First-principles data

With HISS, we obtain for MnNi₅ in #38 a magnetic moment of 1.34 μB/atom.
With PBEsol+SOC, we obtain for ordered Co₃Al₀.₅Ga₀.₅ in #123 (1 + 1 superlattice) a magnetic moment of 0.91 μB/atom.